Simulation summary

Within DFT-r2SCAN, ordered Ba₂Zn₀.₅Cd₀.₅ (P2/m, monoclinic) is found to have a cell volume per atom of 45.5 Å³ per atom.

Within MS0, MgScIrSi (F-43m, cubic) is found to have an electron band mass of 0.30 m₀.

Within DFT-PBEsol, niobium gallium carbide MAX phase (P6₃/mmc, hexagonal) is found to have a lowest zone-center optical phonon frequency (negative if imaginary) of 83.11 cm-1.

Sr2BiSb2 (Immm) was studied in MACE-MPA-0 (machine-learned potential), where its cell volume per atom equals 34.3 Å³ per atom.

CdZn₃S₃Se (R3m, rhombohedral) (+4.5% [0001]/[11-20] shear strain) was studied in vdW-DF-cx, where its energy relative to the unstrained structure equals 2.639 meV/atom and its shear stress σ_s equals 0.833 GPa.

Ag2CO3 (P21/m) (+0.75% biaxial strain in the (010) plane) was studied in PET-OMat-S+D3(BJ) (machine-learned potential), where its energy relative to the unstrained structure equals 0.365 meV/atom and its mean in-plane normal stress in the tension-positive convention equals 0.621 GPa.

Au3AsTe4 (I-42m) (+2.25% biaxial strain in the (001) plane, other dimensions held) was studied in DFT-HSE06, where its average DOS within approximately ±0.2 eV of the Fermi level equals 0.251 states/eV per atom, its energy relative to the unstrained structure equals 10.93 meV/atom and its mean in-plane normal stress in the tension-positive convention equals 2.417 GPa.

Within rMS-RPBEl, TiCrIr₆ (P4/mmm, tetragonal) is found to have a calculated bandgap of 0.00 eV.

Within DFT-r2SCAN, MgAuAl (Cmcm) is found to have a formation energy of -0.45 eV per atom.

Within OFR2, SrZn2AlSi (C2) is found to have an average DOS within approximately ±0.4 eV of the Fermi level of 0.231 states/eV per atom.

Within DFT-HSE06, delafossite PdCoO₂ is found to have an average DOS within approximately ±0.2 eV of the Fermi level of 0.079 states/eV per atom.

Within DFT-r2SCAN, Ir₄As₄Te₃Se (R3, rhombohedral) is found to have an electron band mass of 0.37 m₀.

Within DFT-r2SCAN, Ba₂SrO₃ (P-3m1, trigonal) (remark: without LO-TO splitting) is found to have a highest Γ-point phonon frequency of 414 cm-1.

CuHg2GaTeSe2S (P1) was studied in DFT-r2SCAN, where its calculated density equals 6.821 g cm⁻³, its mean NN distance equals 2.448 Å, its cell length a equals 5.858 Å, its unit-cell edge length b equals 5.874 Å, its unit-cell edge length c equals 7.286 Å and its average distance between Te and its 4 nearest neighbours equals 2.693 Å.

Within PET-OMat-S+D3(BJ) (machine-learned potential), Sc₄Ga₃N₇ (Immm, orthorhombic) is found to have a formation energy of -1.26 eV per atom.

Within DFT-r2SCAN, ordered Sn₀.₁Ge₀.₉ (Imm2, orthorhombic) is found to have a formation energy of 0.02 eV per atom.